Simulation summary

[PBE] bcc Ta, neutral O_{i}, 32-atom host supercell, chemical potentials taken from the elemental phases: defect formation enthalpy ΔHf = -3.53 eV
[r2SCAN] ZrSSe(1 1 0) slab in Imma, 10.7 Å thick layer: electron affinity (EA) = 5.15 eV